Tersoff (force field) run on ordered Ge₀.₆₂₅Si₀.₃₇₅ (space group P3m1, no. 156), uniaxial strain ∥ [11̄00]: +1.2% (remark: without LO-TO splitting) finished: highest optical phonon frequency at Γ = 496 cm^-1
PBE run on HfTi₂C₃ (space group P3̄m1, no. 164) (remark: without LO-TO splitting) finished: highest optical phonon frequency at Γ = 680 cm^-1